First-principles data

We ran r²SCAN on CaAuOF (No. 160) and found that its bulk modulus B_0 is 69 GPa.
When ThZrSe2S2 (P21/m) is calculated with r2SCAN+rVV10, the density is 5.76 g/cm^3 and the cohesion energy is 5.79 eV atom⁻¹.
When AgSc2O2(PO4) (No. 19) is calculated with r2SCAN+rVV10, the calculated bandgap energy is 3.04 eV.
When HfAgSn2 (No. 139) is calculated with r²SCAN, the volume is 21.5 Å3/atom.
When MnFeRu2Al2 (No. 123) is calculated with r²SCAN, the net magnetization is 0.00 μB per atom.
When LuO (P-3m1) is calculated with r²SCAN, the net magnetization is 0.00 μB per atom.
We ran r2SCAN+rVV10 on Bi4Sn2Te9 (C2/m) (no spin) and found that its heat of formation is -0.24 eV atom⁻¹.
When Na2MnSc2O5 (No. 156) is calculated with r²SCAN, the volume is 11.8 Å3/atom.